Simulation summary

Task: estimate the r2SCAN meta-GGA result for perovskite sodium zinc fluoride.
Answer: mean on site force constant (Na) 52 N/m, mean on site force constant (Zn) 186 N/m and mean on site force constant (F) 96 N/m

Q: What does r2SCAN meta-GGA give for RuSeS in Pmn2$_{1}$ (remark: without LO-TO splitting)?
A: The top optical phonon is 396 cm⁻¹.